Simulation summary

The recoil ejection of Cl from the surface of (100) surface of TiN, initially bare, where 2.8 N per nm² are each replaced by 3 Cl (outward normal impulse on the chlorine atom, bound to the surface via 3 titanium neighbors and recessed 1.02 Å from the highest atom, 0.71 nm² simulation cell at 0 K) was studied in DFT (r2SCAN), where its pre-kick mean Cl-Ti bond length to the surface equals 2.66 Å, its net atomic charge from Bader analysis of the Cl atom about to be kicked equals -0.70 e and its mean Bader charge on the bonded Ti neighbors before the kick equals 1.66 e.